Computed values

Compound & Space group & Functional & Formation energy [eV per atom] & measured \\
\hline
ordered Sn$_{0.5}$Ge$_{0.5}$Se$_{0.5}$S$_{0.5}$ & Pmc2$_1$ & optB86b-vdW & -0.4 & - \\
Li6CoAs8O24 & C2 & r2SCAN+U & -1.7 & - \\
Tm$_3$BO$_6$ & Cmc2$_1$ & r2SCAN & -3.6 & - \\
LiCd$_2$InSe$_2$S$_2$ & Pmc2$_1$ & r2SCAN+rVV10 & -0.9 & - \\
TaW3 & Cmcm & r2SCAN & -0.1 & - \\
diarsenic tritelluride & P$\bar{3}$1c & r2SCAN+rVV10 & 0.0 & As2Te3 (monoclinic, C2/m): formation enthalpy = -37.7 kJ/mol (298.15 K) \\
24R-carborundum & R3m & r2SCAN & -0.2 & SiC (β, cubic, F-43m): formation enthalpy = -65.3 kJ/mol, or -0.338 eV/atom (298 K) \\
copper zinc aluminum sulfide (CuZn$_2$AlS$_4$) & I$\bar{4}$2m & HSE06 & -1.0 & - \\
cadmium hafnium oxide (Cd$_2$HfO$_4$) & P4$_1$22 & r2SCAN & -2.3 & - \\
HfSiO & Cmcm & r2SCAN & -1.8 & - \\
magnesium ferrite & R$\bar{3}$m & r2SCAN+U & -2.0 & MgFe2O4 (Fd-3m): formation enthalpy = -1427.7 kJ/mol, or -2.1139 eV/atom (298 K) \\
zinc iron oxide (ZnFe$_5$O$_9$) & P$\bar{1}$ & r2SCAN+U & -1.6 & - \\